Computed values

## Hf₃SbN₃ (C2/m)
r²SCAN results
ρ_calc: 10.00 g/cm³
E_compound − E_competing phases: 89 meV atom⁻¹
cohesive energy of the solid: 6.70 eV atom⁻¹
DOS at the Fermi level: 0.18 per eV per atom

## ScHf₃N₄ (scandium hafnium nitride) (Cmmm)
r²SCAN results
ρ_calc: 11.48 g/cm³
E_compound − E_competing phases: 8 meV atom⁻¹
cohesive energy of the solid: 7.29 eV atom⁻¹
DOS at the Fermi level: 0.27 per eV per atom